{"formula": "sodium indium tungstate (NaInW₂O₈)", "sg": "P2", "xc": "vdW-DF", "remark": "doubtful: it includes the strain energy of another functional's geometry", "energy measured from that of the P2/c ordering with an unlike-pair fraction of 0% [meV/atom]": 10.28}